Simulation summary

formula & case & theory & remark & log10 of the reaction efficiency k/k$_{coll}$ at 100 °C in the high-pressure limit & log10 of the reaction efficiency k/k$_{coll}$ at 200 °C in the high-pressure limit & log10 of the reaction efficiency k/k$_{coll}$ at 300 °C in the high-pressure limit & log10 of the reaction efficiency k/k$_{coll}$ at 400 °C in the high-pressure limit \\
\hline
gas-phase abstraction Ir(cod)Cp + OH → Ir(cyclo[CH2CH2CHCHCH2CHCHCH])Cp + H2O & cod: 1,5-cyclooctadiene & transition-state theory with Eckart tunneling on ωB97M-V//ωB97X-D3(BJ) & not checked against measurements; overstated, as the saddle lies below the reactants & -1.9 & -2.4 & -2.7 & -2.9 \\